Simulation summary

Formula, Symmetry, Case, Theory, Result
C₃OTi₄, "R3̄m, #166", -, mBEEF, density of states within about 0.4 eV of the Fermi level 0.401 states/eV per atom
La₂Pd₂Te (100) surface, "P4/mbm, #127", 11.7 Å film, MACE-MPA-0 (machine-learned potential), surface energy 0.71 J/m²